DFT results

CaZn2Al2 in I4/mmm, neutral calcium antisite on the aluminum site, calculated in a cell of 25 atoms by hybrid DFT (HSE06) → electronic density of states near the Fermi level (within about 0.4 eV) 0.302 states/eV per atom
Zr3Pd2Zn7 in C2/m, neutral zirconium monovacancy (20-fold site), calculated in a cell of 36 atoms by DFT (r2SCAN) → electronic density of states near the Fermi level (within about 0.4 eV) 0.799 states/eV per atom